RbHgTe in #44 | r2SCAN+rVV10 | maximum ρλ over the transport axes: 949 ×10⁻¹⁶ Ω m²
Fe2Ni3Ir2 in C2/m | r²SCAN | maximum ρλ over the transport axes: 14.0 ×10⁻¹⁶ Ω m² | spin polarization of the current: 31 %